First-principles data

a-In–Ga–Zn–O with cation ratio In:Ga:Zn = 3:2:1, O atom (bonded to 3 In; 2.60 Å from the defect) at interstitial H (charge +1; as a hydroxyl; nearest metals Zn at 2.3 Å, In at 2.4 Å, In at 2.6 Å, In at 2.7 Å and In at 3.5 Å) / r²SCAN (remark: not checked against measurements; a learned potential made the glass; without the cell's charged background, about 0.2 eV higher per unit of positive charge; with the core hole its sign may differ) / initial-state O 1s binding-energy shift (relative to its element's mean in the defect-free film) -0.10 eV / initial-state O 1s binding-energy shift (relative to the same atom without the defect) 0.26 eV
amorphous In-Ga-Zn oxide (In:Ga:Zn = 1:1:2), O atom (bonded to 2 In and 1 Zn; 3.49 Å from the defect) at interstitial H (charge +1; as a hydroxyl; nearest metals Ga at 2.5 Å, In at 2.6 Å, In at 2.7 Å, Ga at 2.9 Å and Zn at 3.0 Å) / r²SCAN (remark: not checked against measurements; a learned potential made the glass; without the cell's charged background, about 0.2 eV higher per unit of positive charge; with the core hole its sign may differ) / initial-state O 1s binding-energy shift (relative to its element's mean in the defect-free film) -0.03 eV / initial-state O 1s binding-energy shift (relative to the same atom without the defect) 0.06 eV
amorphous In-Ga mixed oxide with a molar In-to-Ga ratio of 2:1, O atom (bonded to 1 In and 2 Ga; 2.56 Å from the defect) at an O vacancy holding two H (charge 0; as two H on metals; the missing O was bonded to 4 In; nearest metals In at 2.2 Å, In at 2.2 Å, In at 2.3 Å, In at 2.4 Å and Ga at 3.7 Å) / r²SCAN (remark: not checked against measurements; a learned potential made the glass; with the core hole its sign may differ) / initial-state O 1s binding-energy shift (relative to its element's mean in the defect-free film) 0.07 eV / initial-state O 1s binding-energy shift (relative to the same atom without the defect) -0.06 eV
a-In–Ga–Zn–O with cation ratio In:Ga:Zn = 2:3:1, O atom (neighbours Ga at 1.95 Å (which has 5 O), In at 2.09 Å (4 O), In at 2.32 Å (5 O), In at 2.39 Å (6 O); 2.66 Å from the defect) at an O vacancy holding one H (charge +1; as H on metal; the missing O was bonded to 2 In and 2 Ga; nearest metals Ga at 1.9 Å, Ga at 2.2 Å, In at 2.4 Å, In at 2.4 Å and Zn at 3.5 Å) / r²SCAN (remark: not checked against measurements; a learned potential made the glass; without the cell's charged background, about 0.2 eV higher per unit of positive charge; with the core hole its sign may differ) / initial-state O 1s binding-energy shift (relative to its element's mean in the defect-free film) 0.41 eV / initial-state O 1s binding-energy shift (relative to the same atom without the defect) 0.55 eV